Simulation summary

cubic KZnF₃ (100)/orthorhombic PbZrO₃ (100) interface, coincidence cell 3 by r2SCAN+rVV10 => work of separation 0.814 J/m², shortest distance across 1.96 Å, interface dipole 0.535 eV
L12 CuAu₃ (111)/hexagonal MoS₂ (0001) interface by r2SCAN+rVV10 (remark: this method failed a lab check: work of separation) => work of separation 0.677 J/m²
P21/c Ba2TiO4(001) on Imma SiB3(110) by r2SCAN+rVV10 => work of separation 1.84 J/m², shortest distance across 1.48 Å, interface dipole -3.33 eV
Fm-3m TaC(100) on R3m GeTe(11-20) by r2SCAN+rVV10 (remark: this method failed a lab check: work of separation) => work of separation 0.900 J/m²
Fm-3m CaS(100) on Pa-3 RuTe2(100) by r2SCAN+rVV10 => work of separation 0.338 J/m², shortest distance across 3.42 Å, interface dipole -0.244 eV
Fm-3m ZrN(100) on Fm-3m BaS(100) by r2SCAN+rVV10 => shortest distance across 2.82 Å, interface dipole 0.234 eV
4H-SiC/a-Zr₀.₆Ca₀.₄O₁.₆ interface by dielectric-dependent PBE0 (remark: a learned potential made the glass) => computed insulator gap 5.79 eV
hexagonal WC (101̄0)/α-MoB (001) interface by r2SCAN+rVV10 => work of separation 4.84 J/m², shortest distance across 1.63 Å, contact potential 0.940 eV
orthorhombic SrHfO₃ (010)/tetragonal AgLaOS (102) interface, coincidence cell 3 by r2SCAN+rVV10 => work of separation 1.50 J/m², shortest distance across 2.11 Å, interface dipole 0.373 eV
C2/m Ga2O3(100) on R-3m LiRhO2(10-14) by r2SCAN+rVV10 with HSE06 band edges => valence offset (film less substrate) -2.37 eV, conduction offset (film less substrate) -1.59 eV
fcc Co (100)/fluorite-type HgF₂ (100) interface by r2SCAN+rVV10 (remark: this method failed a lab check: work of separation) => work of separation 2.66 J/m²
palmierite-type Sr₃V₂O₈ (0001)/InSe (0001) (P6₃/mmc) interface by r2SCAN+rVV10 => work of separation 0.275 J/m², shortest distance across 3.21 Å, interface dipole -0.358 eV
rock-salt LiF (100)/orthorhombic RbO (011) interface, coincidence cell 2 by r2SCAN+rVV10 => work of separation 0.185 J/m², shortest distance across 3.07 Å, interface dipole 0.121 eV
cubic CaSe (100)/cubic CaS (100) stack, coincidence cell 2 by r2SCAN+rVV10 with HSE06 band edges => valence offset (film less substrate) 0.527 eV, conduction offset (film less substrate) -0.0218 eV
hexagonal PtSb (101̄1)/NaCl-type LiH (100) interface, coincidence cell 2 by r2SCAN+rVV10 => shortest distance across 1.62 Å, interface dipole 2.28 eV
monoclinic Pd₅B₂ (201)/rhombohedral B (101̄1) interface, coincidence cell 2 by r2SCAN+rVV10 => shortest distance across 1.76 Å